Task: estimate the r²SCAN+rVV10 result for the etch step *WOCl + *Cl → WOCl2(g) (the W is an adatom, and takes Cl from the terrace) on W(110) + 5.3 Cl nm⁻² (terrace) (cell area 1.13 nm²) (remark: not checked against measurements).
Answer: energy barrier 0.98 eV and activation energy of the reverse reaction, measured from the adsorbed products 0.30 eV

Q: What does transition-state theory on optB88-vdW//r²SCAN+rVV10 (no better than guessing on published processes) give for the initial uptake of MoCl5 with no inhibitor on bare Mo(110) versus amorphous SiO2 with 4.1 F per nm² (10 Pa precursor partial pressure) (remark: r2SCAN+rVV10 missed its lab check on sticking probabilities; first steps on ideal surfaces, not a film's selectivity; one patch of a glass that a learned potential made; the limits are for a further step that takes 1 s or no time; the slab has a lower form; this approach missed its lab check on selectivity; uptake on Mo(110) may be too high)?
A: The lower limit of log10 of the uptake rate on Mo(110) over that on fluorinated SiO2 (250 °C) is 9.8, the lower limit of log10 of the uptake rate on Mo(110) over that on fluorinated SiO2 (400 °C) is 8.8, the lower limit of log10 of the uptake rate on Mo(110) over that on fluorinated SiO2 (550 °C) is 8.0, the upper limit of log10 of the uptake rate on Mo(110) over that on fluorinated SiO2 (250 °C) is 13.0, the upper limit of log10 of the uptake rate on Mo(110) over that on fluorinated SiO2 (400 °C) is 14.1 and the upper limit of log10 of the uptake rate on Mo(110) over that on fluorinated SiO2 (550 °C) is 14.9.